WC run on ordered InAs₀.₈Sb₀.₂ in #119 finished: softest optical mode frequency at q = 0 (negative if unstable) = 34.00 cm-1
DFT (PBEsol) run on Ti2GaN in R-3m, +2.25% shear strain between [1-100] and [0001] finished: softest optical mode frequency at q = 0 (negative if unstable) = 125.5 cm-1
MACE-MPA-0 (machine-learned potential) run on In₅N₂P₂As in #160 finished: softest optical mode frequency at q = 0 (negative if unstable) = 33.87 cm-1
DFT (PBEsol) run on LaPdInGa2 in I-4m2, on the lattice of LaPdHgGa2 finished: softest optical mode frequency at q = 0 (negative if unstable) = 31.60 cm-1
DFT (r2SCAN) run on ordered Sr₀.₅Ca₀.₅Br in #166, +3% uniaxial strain along [1-100] finished: softest optical mode frequency at q = 0 (negative if unstable) = 40.98 cm-1
DFT (PBEsol) run on lanthanum scandium aluminum nitride LaSc₂AlN₄ in #47, on the lattice of YSc2AlN4 finished: softest optical mode frequency at q = 0 (negative if unstable) = -416.9 cm-1
SevenNet-l3i5 (machine-learned potential) run on intermetallic VFeCoGa in #216 finished: softest optical mode frequency at q = 0 (negative if unstable) = 124.9 cm-1
PET-OMAD-S (machine-learned potential) run on lithium copper gallium selenide LiCuGa₂Se₄ in #121, +0.5% uniaxial strain along [100] finished: softest optical mode frequency at q = 0 (negative if unstable) = 69.98 cm-1
DFT (r2SCAN) run on Sc₃SiTe₂ in #71 finished: softest optical mode frequency at q = 0 (negative if unstable) = 78.66 cm-1
DFT (r2SCAN) run on NbMoSi₄C₆ in #25 finished: softest optical mode frequency at q = 0 (negative if unstable) = 68.40 cm-1
DFT (r2SCAN) run on intermetallic NbRu₂Al in #225, +1.5% biaxial strain in the (001) plane, other dimensions held finished: softest optical mode frequency at q = 0 (negative if unstable) = 189.2 cm-1
hybrid DFT (HSE06) run on Cs₂K₂Mg₄SbP₃ in #107, on the lattice of Cs2K2Mg4SbAs3 finished: softest optical mode frequency at q = 0 (negative if unstable) = 43.12 cm-1
DFT (PBEsol) run on pyrochlore In₂Ge₂O₇ finished: softest optical mode frequency at q = 0 (negative if unstable) = 53.27 cm-1
vdW-DF2 run on SnNI in P4/nmm finished: softest optical mode frequency at q = 0 (negative if unstable) = -47.54 cm-1
DFT (PBEsol) run on Ga3AlP2As2 in Pmm2, at 0.5 GPa finished: softest optical mode frequency at q = 0 (negative if unstable) = 67.79 cm-1
rVV10 run on Ti₂PtS₄Se₂ in #156 finished: softest optical mode frequency at q = 0 (negative if unstable) = 25.14 cm-1
DFT (PBEsol) run on sodium gold iodide Na₃AuI₂ in #139 finished: softest optical mode frequency at q = 0 (negative if unstable) = 20.15 cm-1, average ε_∞ = 4.238, static refractive index n(0) averaged over directions = 2.059, n_e − n_o = -0.025
PET-OMat-S (machine-learned potential) run on intermetallic PdNi₂Al in #123 finished: softest optical mode frequency at q = 0 (negative if unstable) = 145.8 cm-1
hybrid DFT (HSE06) run on intermetallic WRuNi₂ in #119 finished: softest optical mode frequency at q = 0 (negative if unstable) = 133.5 cm-1
DFT (PBEsol) run on LiO8 in Cm, +1.5% shear strain between [010] and [100] finished: softest optical mode frequency at q = 0 (negative if unstable) = 33.24 cm-1
HISS run on intermetallic MoNi₅ in #189 finished: softest optical mode frequency at q = 0 (negative if unstable) = 128.0 cm-1
DFT (r2SCAN) run on intermetallic AgYSn₂ in #123 finished: softest optical mode frequency at q = 0 (negative if unstable) = 58.36 cm-1
DFT (r2SCAN) run on Be₂Ge₂P₃Sb in #5 finished: softest optical mode frequency at q = 0 (negative if unstable) = 114.2 cm-1
BEEF-vdW run on zirconium selenide Zr₃Se₂ in #139 finished: softest optical mode frequency at q = 0 (negative if unstable) = 75.89 cm-1
Stillinger-Weber (force field) run on Zn5S2Te3 in Imm2 finished: softest optical mode frequency at q = 0 (negative if unstable) = 58.68 cm-1
DFT (r2SCAN) run on Hg₃ZnSe₂Te₂ in #25 finished: softest optical mode frequency at q = 0 (negative if unstable) = 16.10 cm-1, isotropic average of the lattice thermal conductivity tensor at 300 K = 0.487 W/mK, direction-averaged lattice contribution to the thermal conductivity at 300 K with every element isotopically pure = 0.488 W/mK
DFT (r2SCAN) run on ordered HgS₀.₂₅Se₀.₇₅ in #160 finished: softest optical mode frequency at q = 0 (negative if unstable) = 17.16 cm-1
PET-MAD-S 1.6 (machine-learned potential) run on RbCaAt₃ in #194 finished: softest optical mode frequency at q = 0 (negative if unstable) = 12.37 cm-1
DFT (PBEsol) run on CaScAg2Pb2 in P-3m1 finished: softest optical mode frequency at q = 0 (negative if unstable) = 45.66 cm-1
DFT (LDA) run on aluminum selenide AlSe in #166 finished: softest optical mode frequency at q = 0 (negative if unstable) = 63.00 cm-1
MACE-MPA-0 (machine-learned potential) run on scandium indium aluminum nitride ScIn₂AlN₄ in #160 finished: softest optical mode frequency at q = 0 (negative if unstable) = 90.31 cm-1
hybrid DFT (HSE06) run on lithium scandium bismuth telluride Li₂ScBiTe₄ in #10, on the lattice of Li2YBiTe4 finished: softest optical mode frequency at q = 0 (negative if unstable) = 31.37 cm-1